{"formula": "Cd₂SSe", "sg": "P4/nmm", "xc": "rev-vdW-DF2", "ΔH_f [eV per atom]": -0.5}
{"formula": "Hg3GaN", "sg": "Pm-3m", "xc": "SevenNet-0 (machine-learned potential)", "ΔH_f [eV per atom]": 0.8}
{"formula": "PtPd₃SiGe₃", "sg": "Pm", "xc": "r2SCAN", "remark": "doubtful: it includes the strain energy of another functional's geometry", "ΔH_f [eV per atom]": -0.5}
{"formula": "BiFeO3", "sg": "R3m", "xc": "PBE", "ΔH_f [eV per atom]": -1.2}
{"formula": "Hf2Ti2NbN5", "sg": "Cm", "xc": "MACE-MPA-0 (machine-learned potential)", "ΔH_f [eV per atom]": -1.6}
{"formula": "TiWN2", "sg": "P-6m2", "case": "P-6m2 order with 8% unlike pairs", "xc": "PET-MAD-S 1.6 (machine-learned potential)", "ΔH_f [eV per atom]": -1.0}
{"formula": "NbVC", "sg": "P3m1", "xc": "SevenNet-l3i5 (machine-learned potential)", "ΔH_f [eV per atom]": -0.4}
{"formula": "In₇AlN₈", "sg": "P-42m", "xc": "PET-OMat-S (machine-learned potential)", "ΔH_f [eV per atom]": -0.1}